Calculated properties

- SrEuCl2F2 [P4mm]: r²SCAN theoretical smallest direct band-gap energy Eg,dir 1.34 eV
- Ba1 Ga1 Si1 [No. 187]: r²SCAN reflectivity at 450 nm 35 %, reflectivity at 550 nm 42 %, reflectivity at 633 nm 38 %, reflectivity at 650 nm 36 %
- K1 O2 Sb1 [No. 15]: r²SCAN electron density-of-states effective mass 0.66 m_e, effective DOS Nc (T = 300 K) 1.4e+19 cm⁻³, splitting between the lowest and second-lowest conduction bands 1.63 eV, mh* 2.1 m_e, hole density-of-states effective mass 4.6 m_e, valence band effective density of states Nv at 300 K 2.5e+20 cm⁻³
- SrPtGeO5 [C2/c]: r²SCAN E(VB) − E(VB−1) 1.21 eV
- Mg5 Pd3 Zn1 [No. 193]: r²SCAN real part of the dielectric constant at a wavelength of 633 nm -16, imaginary permittivity ε″ at 633 nm 10
- Ba3 Ni1 O9 Ru2 [No. 164]: r2SCAN+U Ba 5p electron count per atom (filled states) 5.9, VBM-referenced center of mass of the occupied Ba 5p partial DOS -10.75 eV, Ni 3d electron count per atom (filled states) 8.1, VBM-referenced center of mass of the occupied Ni 3d partial DOS -3.73 eV, Ru 4d electron count per atom (filled states) 5.6, VBM-referenced center of mass of the occupied Ru 4d partial DOS -4.20 eV
- ScZrNiPt [F-43m]: r²SCAN Pt 5d electron count per atom (filled states) 8.9, DOS-weighted average of E − EF over occupied Pt 5d states -4.34 eV
- C25H32F6NO2PRu [P1]: r2SCAN+rVV10 me* at 3° from b 1.5 m_e, effective electron mass at 5° to the a* axis 5.6 m_e
- B2 Co3 Tm1 [No. 191]: r²SCAN (remark: 4f moments left out) d ln μ/d ln V of the magnetic moment μ 3.17, hydrostatic bulk modulus 217 GPa
- Ni3 Pt1 Zr4 [No. 25]: r²SCAN imaginary part of the dielectric constant due to interband transitions at 0.5 eV 68, imaginary part of the dielectric constant due to interband transitions at 0.75 eV 58, imaginary part of the dielectric constant due to interband transitions at 1 eV 43, imaginary part of the dielectric constant due to interband transitions at 1.25 eV 33, imaginary part of the dielectric constant due to interband transitions at 1.5 eV 26, imaginary part of the dielectric constant due to interband transitions at 2 eV 20
- I8 K6 Sr1 [No. 225]: r2SCAN+rVV10 electron density-of-states effective mass 0.34 m_e, effective DOS Nc (T = 300 K) 5e+18 cm⁻³, splitting between the lowest and second-lowest conduction bands 0.35 eV, mh* 3.0 m_e, hole density-of-states effective mass 5.4 m_e, valence band effective density of states Nv at 300 K 3.2e+20 cm⁻³
- BiAm3Sn4O14 [R-3m]: r²SCAN volume 13.5 Å³/atom
- Ca2 Cu1 O8 P2 [No. 2]: r2SCAN + spin-orbit coupling magneto-crystalline anisotropy energy E_MCA 0.0083 meV per magnetic atom, μ₀M_spin 0.07 T
- K6 P4 W1 [No. 186]: r2SCAN+rVV10 mean Bader atomic volume of potassium 23.1 Å^3, mean Bader atomic volume of tungsten 17.9 Å^3, mean Bader atomic volume of phosphorus 42.9 Å^3
- ScZn2Al [P4/mmm]: r²SCAN Sc–Zn nearest-neighbor distance 2.85 Å, Zn–Al nearest-neighbor distance 2.85 Å
- Li4Cr3V3O12 [P-1]: r2SCAN+U mean Bader charge on lithium atoms 0.91 e, mean Bader charge on chromium atoms 1.82 e, mean Bader charge on vanadium atoms 2.09 e, mean Bader charge on oxygen atoms -1.28 e
- Cs5 Pb2 S4 [No. 12]: r2SCAN+rVV10 mean Bader atomic volume of cesium 39.5 Å^3, mean Bader atomic volume of lead 34.3 Å^3, mean Bader atomic volume of sulfur 38.0 Å^3
- Ni1 Pd1 Sn2 Zr2 [No. 6]: r²SCAN formation energy from the elements -0.80 eV per atom
- Al1 Au3 Ba2 Sn4 [No. 115]: r²SCAN real part of the dielectric constant at a wavelength of 633 nm 1.7, imaginary permittivity ε″ at 633 nm 20
- Dy2 Er1 Li3 Se6 [No. 12]: r²SCAN (remark: 4f levels left out) convex hull distance ΔE_hull 0.0 meV/atom, volumetric mass density 5.95 g/cm^3
- Co1 La2 Ni1 [No. 38]: r²SCAN density of states at the Fermi level 0.66 per eV per atom
- C10H24N2O2 [No. 4]: HSE06 theoretical smallest direct band-gap energy Eg,dir 6.32 eV, theoretical energy gap including spin-orbit interaction 6.25 eV
- C14H16N2S [No. 2]: r2SCAN+rVV10 hole effective mass at 14° from the b axis 3.3 m_e, hole band mass in a direction inclined at 16° to [100] 6.5 m_e
- C1 Cs1 O5 Pu1 [No. 194]: r2SCAN+U largest spin magnetic moment in an atom-centered sphere 2.45 Bohr magnetons
- Al1 Ga2 Mg6 [No. 12]: r²SCAN mean Bader atomic volume of magnesium 10.9 Å^3, mean Bader atomic volume of gallium 40.3 Å^3, mean Bader atomic volume of aluminum 32.2 Å^3
- Ca16 Fe5 O47 Ti11 [No. 1]: r2SCAN+U volume 11.3 Å³/atom
- Hf1 I6 In2 [No. 148]: r2SCAN+rVV10 stiffness coefficient c11 24.5 GPa, stiffness coefficient c12 15.3 GPa, stiffness coefficient c13 8.1 GPa, stiffness coefficient c33 18.6 GPa, stiffness coefficient c44 6.7 GPa, stiffness coefficient c14 2.9 GPa
- Fe2 S2 Tl1 [No. 63]: r²SCAN effective mass of electrons 2.20 m_e
- Cl7 Cs3 Pb2 [No. 139]: r2SCAN shifted to the HSE06 gap + spin-orbit coupling theoretical absorption edge offset above Eg 0.00 eV, direct-transition absorption onset at α = 10 × 10⁴ cm⁻¹ 3.49 eV, direct absorption coefficient at 589 nm 2.0 per μm, maximum theoretical PV efficiency for a 0.5-micrometer-thick absorber (direct absorption only) 20.0 %
- As12 Fe4 Mg1 [No. 204]: r²SCAN formation energy from the elements -0.11 eV per atom
- C7H9N [C2/c]: r2SCAN+rVV10 shifted to the HSE06 gap n(0) 1.72, electronic contribution to the dielectric constant 2.97, index of refraction n for 589 nm light 1.76, Δn (long-wavelength limit) 0.336, birefringence (λ = 589 nm) 0.377, Abbe number Vd 27
- Ca1 In1 Pt2 Si1 [No. 129]: r²SCAN wavelength of the reflectance dip 700 nm, dip reflectance 62 %